Relaxed structures from a DFT study of the etch step (*N)3Si(NH2) + HF(g) + H2O(g) → (*N)3SiF + H2O(g) + NH3(g) (HF replacing NH2, with H2O as the proton's relay) on amorphous Si3N4 with 4.3 NH2 and 4.3 NH per nm²

They can include metastable forms, forms that only their symmetry keeps from distorting, and reference structures, such as a clean host or a free molecule. Many lattices were held, and may come from another functional. Learned potentials proposed many of the starting structures, and made any amorphous part.

A slab (1 F, 31 H, 46 N, 1 O and 31 Si atoms), relaxed in r2SCAN+rVV10 with the first 39 atoms held:
110
Lattice="10.7284 0 0 0.5929 10.8538 0 0 0 25" pbc="T T F"
H 2.188 4.547 6
H 5.754 2.33 6.18
H 10.494 4.261 6.169
H 3.997 7.335 6.398
H 6.981 8.052 6.418
H 3.483 2.948 6.589
H 6.258 10.457 6.727
H 5.228 4.859 6.786
Si 1.007 4.577 6.898
H 1.956 8.568 7.009
H 10.335 1.802 7.179
N 3.734 6.919 7.282
Si 5.192 1.868 7.478
N 3.711 2.662 7.536
N 8.811 6.255 7.483
H 2.967 10.382 7.474
N 5.474 0.144 7.553
H 8.732 0.884 7.606
H 11.187 8.916 7.608
N 0.959 6.191 7.706
Si 7.428 7.49 7.714
N 8.138 0.096 7.828
Si 4.791 5.75 7.882
Si 2.231 7.385 7.867
N 10.335 8.554 8.019
N 1.193 3.546 8.275
Si 10.277 6.88 8.401
N 3.258 10.443 8.433
Si 10.619 2.415 8.501
N 6.178 6.616 8.522
Si 6.697 0.455 8.707
N 6.376 2.136 8.839
Si 2.889 3.427 8.774
Si 9.291 9.658 8.783
Si 8.696 4.95 8.914
N 7.897 8.588 8.904
N 9.094 3.269 8.985
N 3.942 4.813 9.137
N 2.371 7.853 9.543
N 0.55 1.138 9.55
Si 2.271 0.796 9.612
Si 3.48 9.261 9.631
Si 7.493 3.037 9.833
N 9.808 5.949 9.788
N 7.269 4.743 9.883
N 3.083 2.262 9.995
N 4.975 8.632 9.993
Si 6.632 8.925 10.032
Si 6.422 6.206 10.22
N 7.102 10.538 10.336
N 9.647 10.548 10.304
Si 3.917 5.095 10.823
N 3.431 10.564 10.808
Si 10.546 0.252 10.878
Si 1.958 7.066 11.112
N 7.01 7.609 11.1
N 5.007 6.282 11.244
N 2.296 5.337 11.298
N 7.801 2.484 11.47
Si 10.004 5.758 11.46
Si 8.428 10.352 11.497
Si 3.662 2.455 11.615
N 4.655 3.791 11.584
Si 4.712 7.945 11.613
N 0.974 9.668 11.586
N 11.096 7.054 11.754
N 10.487 4.125 11.895
N 3.039 7.991 12.142
N 4.739 1.271 12.244
N 10.525 1.348 12.244
Si 9.455 2.729 12.227
N 8.959 8.884 12.335
Si 4.382 10.701 12.264
Si 1.435 4.271 12.428
Si 10.632 8.582 12.415
H 5.099 4.031 12.465
N 8.664 6.029 12.469
Si 7.91 7.54 12.538
Si 6.439 1.79 12.553
N 2.24 2.724 12.577
N 5.266 9.278 12.59
Si 2.138 9.357 12.835
N 7.388 0.406 12.892
Si 1.317 1.403 13.222
H 8.555 5.483 13.327
N 2.941 10.824 13.312
H 5.749 9.086 13.467
H 7.802 10.655 13.685
N 6.203 2.853 13.866
N 0.848 8.827 13.863
N 9.094 2.808 14.003
N 1.357 4.869 14.041
N 7.088 7.694 14.056
H 8.443 2.057 14.241
H 6.774 3.627 14.2
H 0.627 5.527 14.306
H 5.353 2.749 14.399
H 8.697 3.715 14.413
H 6.698 6.812 14.383
H 10.001 2.552 14.486
H 2.232 5.171 14.452
H 0.881 8.132 14.596
N 0.829 1.839 14.832
H 7.768 7.958 14.767
F 7.98 4.905 14.916
H 1.337 2.632 15.208
H 9.121 5.959 15.321
H 0.808 1.073 15.495
O 9.852 6.622 15.453
H 10.043 6.584 16.395

A slab (1 F, 31 H, 46 N, 1 O and 31 Si atoms), relaxed in r2SCAN+rVV10 with the first 39 atoms held:
110
Lattice="10.7284 0 0 0.5929 10.8538 0 0 0 25" pbc="T T F"
H 2.188 4.547 6
H 5.754 2.33 6.18
H 10.494 4.261 6.169
H 3.997 7.335 6.398
H 6.981 8.052 6.418
H 3.483 2.948 6.589
H 6.258 10.457 6.727
H 5.228 4.859 6.786
Si 1.007 4.577 6.898
H 1.956 8.568 7.009
H 10.335 1.802 7.179
N 3.734 6.919 7.282
Si 5.192 1.868 7.478
N 3.711 2.662 7.536
N 8.811 6.255 7.483
H 2.967 10.382 7.474
N 5.474 0.144 7.553
H 8.732 0.884 7.606
H 11.187 8.916 7.608
N 0.959 6.191 7.706
Si 7.428 7.49 7.714
N 8.138 0.096 7.828
Si 4.791 5.75 7.882
Si 2.231 7.385 7.867
N 10.335 8.554 8.019
N 1.193 3.546 8.275
Si 10.277 6.88 8.401
N 3.258 10.443 8.433
Si 10.619 2.415 8.501
N 6.178 6.616 8.522
Si 6.697 0.455 8.707
N 6.376 2.136 8.839
Si 2.889 3.427 8.774
Si 9.291 9.658 8.783
Si 8.696 4.95 8.914
N 7.897 8.588 8.904
N 9.094 3.269 8.985
N 3.942 4.813 9.137
N 2.371 7.853 9.543
Si 2.258 0.793 9.619
N 0.536 1.143 9.573
Si 3.485 9.264 9.63
Si 7.492 3.033 9.844
N 9.806 5.961 9.789
N 7.274 4.745 9.891
N 3.087 2.258 9.99
N 4.976 8.63 10.001
Si 6.635 8.915 10.039
Si 6.421 6.204 10.216
N 7.098 10.528 10.338
N 9.637 10.516 10.321
Si 3.93 5.097 10.82
N 3.41 10.555 10.811
Si 10.514 0.27 10.91
Si 1.955 7.084 11.096
N 7.04 7.586 11.095
N 2.293 5.353 11.245
N 5.003 6.296 11.233
N 7.776 2.478 11.472
Si 10.021 5.758 11.453
Si 8.41 10.323 11.514
Si 3.673 2.45 11.608
N 4.638 3.809 11.636
Si 4.686 7.948 11.62
N 0.948 9.678 11.617
N 10.516 4.12 11.84
N 11.109 7.05 11.778
N 3.018 7.997 12.144
N 4.735 1.26 12.22
N 10.477 1.363 12.285
Si 9.404 2.765 12.305
Si 1.452 4.225 12.268
Si 4.365 10.707 12.266
Si 10.621 8.577 12.437
N 8.943 8.848 12.388
N 2.224 2.71 12.539
N 8.729 6.025 12.53
Si 6.436 1.777 12.561
H 4.846 4.128 12.586
Si 7.891 7.496 12.558
N 5.246 9.278 12.591
Si 2.131 9.376 12.843
N 7.36 0.376 12.882
Si 1.273 1.425 13.233
H 8.575 5.295 13.224
N 2.923 10.844 13.314
H 5.744 9.117 13.462
H 7.923 10.717 13.751
N 6.212 2.752 13.942
N 8.989 3.236 13.915
N 1.627 5.028 13.901
H 1.171 5.94 13.916
N 0.849 8.82 13.884
H 6.662 3.648 14.047
N 6.952 7.576 14.011
H 2.751 5.168 14.084
H 6.221 6.877 14.134
F 4.071 5.176 14.276
H 5.3 2.738 14.386
H 8.305 2.655 14.391
H 9.834 3.247 14.483
H 1.257 4.439 14.649
H 0.943 8.204 14.678
N 0.873 2.005 14.811
H 7.49 7.632 14.867
H 3.835 3.944 15.213
H 1.726 2.183 15.346
H 0.261 1.404 15.352
O 3.598 3.094 15.683
H 4.019 3.152 16.545

A slab (1 F, 31 H, 46 N, 1 O and 31 Si atoms), relaxed in r2SCAN+rVV10 with the first 39 atoms held:
110
Lattice="10.7284 0 0 0.5929 10.8538 0 0 0 25" pbc="T T F"
H 2.188 4.547 6
H 5.754 2.33 6.18
H 10.494 4.261 6.169
H 3.997 7.335 6.398
H 6.981 8.052 6.418
H 3.483 2.948 6.589
H 6.258 10.457 6.727
H 5.228 4.859 6.786
Si 1.007 4.577 6.898
H 1.956 8.568 7.009
H 10.335 1.802 7.179
N 3.734 6.919 7.282
Si 5.192 1.868 7.478
N 3.711 2.662 7.536
N 8.811 6.255 7.483
H 2.967 10.382 7.474
N 5.474 0.144 7.553
H 8.732 0.884 7.606
H 11.187 8.916 7.608
N 0.959 6.191 7.706
Si 7.428 7.49 7.714
N 8.138 0.096 7.828
Si 4.791 5.75 7.882
Si 2.231 7.385 7.867
N 10.335 8.554 8.019
N 1.193 3.546 8.275
Si 10.277 6.88 8.401
N 3.258 10.443 8.433
Si 10.619 2.415 8.501
N 6.178 6.616 8.522
Si 6.697 0.455 8.707
N 6.376 2.136 8.839
Si 2.889 3.427 8.774
Si 9.291 9.658 8.783
Si 8.696 4.95 8.914
N 7.897 8.588 8.904
N 9.094 3.269 8.985
N 3.942 4.813 9.137
N 2.371 7.853 9.543
Si 2.264 0.793 9.615
N 0.547 1.142 9.559
Si 3.488 9.263 9.63
Si 7.497 3.028 9.841
N 9.798 5.967 9.79
N 7.274 4.741 9.89
N 3.09 2.255 9.985
N 4.98 8.625 9.997
Si 6.64 8.92 10.041
Si 6.427 6.201 10.219
N 7.104 10.533 10.342
N 9.65 10.533 10.308
Si 3.93 5.096 10.822
N 3.432 10.561 10.81
Si 10.534 0.264 10.895
Si 1.954 7.087 11.109
N 7.034 7.593 11.099
N 5.01 6.287 11.249
N 2.302 5.349 11.292
N 7.785 2.453 11.457
Si 9.999 5.769 11.454
Si 8.432 10.354 11.506
Si 3.667 2.442 11.604
N 4.637 3.791 11.592
Si 4.701 7.948 11.617
N 0.976 9.672 11.596
N 10.49 4.129 11.847
N 11.106 7.046 11.782
N 4.742 1.27 12.244
N 3.034 7.99 12.154
N 10.492 1.355 12.261
Si 9.424 2.75 12.317
Si 1.427 4.211 12.276
Si 4.38 10.704 12.268
Si 10.639 8.587 12.437
N 8.966 8.882 12.355
Si 6.455 1.779 12.546
N 2.21 2.698 12.528
H 5.124 3.996 12.463
N 8.675 6.017 12.506
Si 7.923 7.531 12.538
N 5.262 9.276 12.591
N 7.388 0.395 12.903
Si 2.134 9.37 12.856
Si 1.276 1.391 13.247
N 2.948 10.835 13.321
H 8.941 5.702 13.45
H 5.786 9.11 13.449
H 7.856 10.665 13.719
N 6.183 2.902 13.814
N 0.856 8.826 13.878
N 9.106 3.028 13.969
N 1.425 4.893 14
H 2.026 5.706 14.133
N 7.087 7.704 14.053
H 6.961 3.419 14.195
H 6.53 6.902 14.332
H 0.443 5.174 14.357
H 8.66 2.316 14.527
H 5.44 2.723 14.473
H 9.274 3.913 14.451
H 1.732 4.149 14.635
H 0.915 8.217 14.691
H 7.731 7.901 14.813
N 0.951 1.812 14.877
F 9.858 5.504 14.979
H 10.743 2.139 15.08
H 1.274 1.143 15.561
H 10.852 6.38 15.898
O 0.931 6.865 16.207
H 0.774 7.081 17.129
